PBE run on Fe3Au3O8 (R32), -2% biaxial strain in the (0001) plane finished: density of states within about 0.4 eV of the Fermi level = 0.575 states/eV per atom, spin polarisation near the Fermi level = -58.34 %, largest spin moment on one atom = 2.434 μB, mean in-plane stress, positive in tension = -2.841 GPa